WC run on TiPd2Cu [I4/mmm, #139] finished: density of states within about 0.2 eV of the Fermi level = 0.482 states/eV per atom, mean Fermi velocity = 4.062 10⁵ m/s
TM run on MnAlTe [F-43m, #216], in the unit cell of MnRhTe finished: density of states within about 0.2 eV of the Fermi level = 0.875 states/eV per atom, mean Fermi velocity = 3.838 10⁵ m/s, spin polarisation near the Fermi level = -46.69 %, largest spin moment on one atom = 3.155 μB
GAM run on CrB-type ScSi finished: density of states within about 0.2 eV of the Fermi level = 0.485 states/eV per atom, mean Fermi velocity = 4.875 10⁵ m/s
LDA run on TiNbGeC [P63mc, #186] finished: density of states within about 0.2 eV of the Fermi level = 0.497 states/eV per atom
rSCAN run on ScSbS [P4/nmm, #129] finished: density of states within about 0.2 eV of the Fermi level = 0.389 states/eV per atom
HISS+SOC run on Ba2Al3Si [P-6m2, #187], in the unit cell of Ba2Ga3Si finished: density of states within about 0.2 eV of the Fermi level = 0.479 states/eV per atom
PBEsol run on Al2At3 [I41/amd, #141], in the unit cell of Tl2At3 (remark: doubtful: the k-mesh, or the interpolation on it, may be too coarse) finished: density of states within about 0.2 eV of the Fermi level = 0.263 states/eV per atom
PBEsol run on Ti [Ibam, #72] finished: density of states within about 0.2 eV of the Fermi level = 1.151 states/eV per atom
HSE06 run on CdCuOS [P4/nmm, #129], (100)-plane biaxial strain: -0.75% finished: density of states within about 0.2 eV of the Fermi level = 0.156 states/eV per atom, energy relative to the unstrained cell = 0.515 meV/atom, mean in-plane stress, positive in tension = -0.551 GPa
LDA run on Au3Zn [Pm-3m, #221] finished: density of states within about 0.2 eV of the Fermi level = 0.328 states/eV per atom
optB88-vdW run on K3NaN4I2 [Cm, #8] finished: density of states within about 0.2 eV of the Fermi level = 0.625 states/eV per atom
PBEsol+D3(BJ) run on Au2Br3Cl [Pm, #6] finished: density of states within about 0.2 eV of the Fermi level = 0.727 states/eV per atom